We ran LDA on Zr2Fe2GeSb (No. 122) (ferromagnetic order) and found that its net spin moment is 0.5 μB per atom. When MgHg3Se2Te2 (No. 35) is calculated with MN12-L (remark: doubtful: the gap is so narrow that the bands may be crossed or inverted), the computed band gap is 0.1 eV. When CuIrI6 (No. 12) is calculated with HSE06+D3(BJ), the density of states within about 0.2 eV of the Fermi energy is 0.425 states/eV per atom. When Cd5ZnS3Se3 (P3m1) (-1.5% biaxial strain in the (10-10) plane) is calculated with r2SCAN, the c lattice constant is 20.39 Å, the D_calc is 5.151 g/cm^3, the average nearest-neighbour interatomic distance is 2.523 Å, the distance from zinc to the closest atom in its first coordination shell is 2.436 Å, the largest Zn–ligand distance in the first coordination shell is 2.530 Å and the out-of-plane strain normal to (10-10) is 1.750 %. When Nb5CuAl4 (No. 123) is calculated with SevenNet-l3i5 (machine-learned potential), the G_VRH is 34.40 GPa, the polycrystalline Young's modulus (Hill) is 96.05 GPa, the single-crystal elastic constant C11 is 175.4 GPa, the single-crystal elastic constant C12 is 144.3 GPa, the single-crystal elastic constant C13 is 135.6 GPa and the single-crystal elastic constant C33 is 205.6 GPa. When RhAuCu4 (Pmmm) (-1.5% biaxial strain in the (001) plane) is calculated with PBEsol, the cell volume per atom is 13 Å3/atom. We ran r2SCAN on Ba4TiRu3O12 (No. 166) (P = 7.5 GPa) and found that its cell parameter a is 5.635 Å, its c lattice constant is 28.05 Å, its D_calc is 7.056 g/cm^3, its average nearest-neighbour interatomic distance is 2.135 Å, its distance from barium to the closest atom in its first coordination shell is 2.752 Å and its largest Ba–ligand distance in the first coordination shell is 2.946 Å. When CsRbK4Br6 (C2/m) is calculated with HSE06, the computed band gap is 5.4 eV. We ran LDA on Rb2GeBr2I2 (No. 139) and found that its harmonic average of the effective mass of holes over crystal directions is 0.116 m0. When C8H12Cl4N4O2V2 (P-1) (at 0.5 GPa) is calculated with rVV10, the net spin moment is 0.1 μB per atom. When SrMgAg5 (No. 119) (biaxially strained by +0.5% in the (001) plane) is calculated with r2SCAN, the cell parameter a is 7.301 Å, the c lattice constant is 5.466 Å, the D_calc is 7.424 g/cm^3, the average nearest-neighbour interatomic distance is 2.848 Å, the distance from magnesium to the closest atom in its first coordination shell is 2.733 Å and the largest Mg–ligand distance in the first coordination shell is 2.978 Å. When Cs2SnCl5Br (I4mm) (on the lattice of Cs2GeCl5Br) is calculated with PBEsol, the incompressibility is 15 GPa. We ran r2SCAN on Cu2HgGeSe2Te2 (No. 5) and found that its cell parameter a is 12.91 Å, its b-axis length is 5.997 Å, its c lattice constant is 5.985 Å, its D_calc is 6.525 g/cm^3, its average nearest-neighbour interatomic distance is 2.493 Å and its angle β between the conventional lattice vectors a and c is 116.7 degrees. We ran r2SCAN+SOC on CdCoSe2 (P-4m2) (remark: not the ground state; doubtful: the gap is so narrow that the bands may be inverted) and found that its electron effective mass m* is 1.07 m0. We ran PBEsol on UFe4C4 (No. 87) and found that its cell volume per atom is 10 Å3/atom. We ran PBEsol on Pd2Co3Ni2 (No. 160) (biaxially strained by -1% in the (11-20) plane) and found that its cell volume per atom is 12 Å3/atom.